Ca₂Cu₅Zn₄ (Fmmm, No. 69)
functional: r2SCAN
average QTAIM atomic volume of Ca: 14.1 Å³
average QTAIM atomic volume of Cu: 17.4 Å³
average QTAIM atomic volume of Zn: 17.0 Å³

Ta₈Mn (I4/mmm, No. 139)
functional: r2SCAN
average QTAIM atomic volume of Ta: 17.8 Å³
average QTAIM atomic volume of Mn: 15.2 Å³

Cs₃AgCo₂Br₈ (P3̄m1, No. 164)
functional: r2SCAN+U+rVV10
average QTAIM atomic volume of Cs: 39.8 Å³
average QTAIM atomic volume of Ag: 19.6 Å³
average QTAIM atomic volume of Co: 13.9 Å³
average QTAIM atomic volume of Br: 40.3 Å³

C₈H₇Cl₂NO (P2₁/c, No. 14)
functional: r2SCAN+rVV10
average QTAIM atomic volume of C: 9.5 Å³
average QTAIM atomic volume of H: 5.5 Å³
average QTAIM atomic volume of O: 16.4 Å³
average QTAIM atomic volume of N: 13.2 Å³
average QTAIM atomic volume of Cl: 29.1 Å³

Sc₃ZrSi₈ (Pmm2, No. 25)
functional: r2SCAN
average QTAIM atomic volume of Sc: 10.6 Å³
average QTAIM atomic volume of Zr: 13.8 Å³
average QTAIM atomic volume of Si: 19.5 Å³

EuAu2AlSi (P4/nmm)
functional: r2SCAN
average QTAIM atomic volume of Eu: 19.1 Å³
average QTAIM atomic volume of Au: 27.7 Å³
average QTAIM atomic volume of Al: 9.0 Å³
average QTAIM atomic volume of Si: 15.5 Å³

DyPt2Si2 (I4/mmm)
functional: r2SCAN
average QTAIM atomic volume of Dy: 15.9 Å³
average QTAIM atomic volume of Pt: 21.4 Å³
average QTAIM atomic volume of Si: 13.2 Å³

Ag₂PuF₆ (Immm, No. 71)
functional: r2SCAN+U
average QTAIM atomic volume of Ag: 19.3 Å³
average QTAIM atomic volume of Pu: 15.4 Å³
average QTAIM atomic volume of F: 13.5 Å³

MnTa₂(P₂O₇)₃ (P2₁/c, No. 14)
functional: r2SCAN+U
average QTAIM atomic volume of Mn: 9.7 Å³
average QTAIM atomic volume of Ta: 8.9 Å³
average QTAIM atomic volume of P: 2.8 Å³
average QTAIM atomic volume of O: 16.6 Å³

Cu₂MnTiS₄ (I4̄2m, No. 121)
functional: r2SCAN
average QTAIM atomic volume of Cu: 13.6 Å³
average QTAIM atomic volume of Mn: 13.5 Å³
average QTAIM atomic volume of Ti: 10.6 Å³
average QTAIM atomic volume of S: 25.7 Å³

La₃Sn (Pm3̄m, No. 221)
functional: r2SCAN
average QTAIM atomic volume of La: 28.9 Å³
average QTAIM atomic volume of Sn: 41.8 Å³

La₅Ag₂Al (I4/mcm, No. 140)
functional: r2SCAN
average QTAIM atomic volume of La: 28.6 Å³
average QTAIM atomic volume of Ag: 31.2 Å³
average QTAIM atomic volume of Al: 37.3 Å³

In₂CrF₆ (P1̄, No. 2)
functional: r2SCAN+U
average QTAIM atomic volume of In: 18.4 Å³
average QTAIM atomic volume of Cr: 11.1 Å³
average QTAIM atomic volume of F: 14.9 Å³

TlSb₄F₁₃ (I4̄, No. 82)
functional: r2SCAN
average QTAIM atomic volume of Tl: 30.7 Å³
average QTAIM atomic volume of Sb: 18.1 Å³
average QTAIM atomic volume of F: 15.0 Å³

NiRhPdSn (I4̄m2, No. 119)
functional: r2SCAN
average QTAIM atomic volume of Ni: 11.6 Å³
average QTAIM atomic volume of Rh: 16.5 Å³
average QTAIM atomic volume of Pd: 16.0 Å³
average QTAIM atomic volume of Sn: 14.9 Å³

RbAgF3 (I4/mcm)
functional: r2SCAN
average QTAIM atomic volume of Rb: 24.9 Å³
average QTAIM atomic volume of Ag: 14.2 Å³
average QTAIM atomic volume of F: 14.5 Å³